Compound & Space group & Case & Theory & Remark & Defect emission peak energy [eV] & Classical capture barrier [eV] \\
\hline
monoclinic AlCdCuS$_{3}$ & Cm & substitutional Na on the Al site ($\mathrm{Na_{Al}}$) & r²SCAN, against HSE06's band edges & - & 0.99 & 2.38 \\
Sb4Se3S3 & Pmc21 & Pd on Sb's site & r²SCAN+rVV10, against HSE06's band edges & - & 0.75 & 0.38 \\
zincblende AlP & F$\bar{4}$3m & substitutional Ag on the Al site ($\mathrm{Ag_{Al}}$) & r²SCAN, against HSE06's band edges & - & 0.47 & 0.32 \\
orthorhombic C$_{2}$S$_{2}$F$_{4}$ & Pbca & substitutional Al on the C site ($\mathrm{Al_{C}}$) & r²SCAN+rVV10, against HSE06's band edges & relaxed again to a volume 10% smaller than its try's & 2.21 & 1.73 \\
cubic ordered Mg$_{0.75}$Hg$_{0.25}$S & P$\bar{4}$3m & substitutional Bi on the S site ($\mathrm{Bi_{S}}$) & r²SCAN, against HSE06's band edges & - & 1.64 & 1.40 \\
tetragonal YOF & P4/nmm & substitutional C on the O site ($\mathrm{C_{O}}$) & r²SCAN, against HSE06's band edges & - & 2.26 & 0.95 \\
orthorhombic ordered Hg$_{0.25}$Zn$_{0.75}$Se & Pmn2$_{1}$ & Zn vacancy ($\mathrm{V_{Zn}}$) & r²SCAN+rVV10, against HSE06's band edges & - & 0.00 & 0.04 \\
monoclinic ordered Ga$_{0.25}$Al$_{0.75}$N & Pm & substitutional Si on the N site ($\mathrm{Si_{N}}$) & r²SCAN, against HSE06's band edges & - & 1.47 & 0.90 \\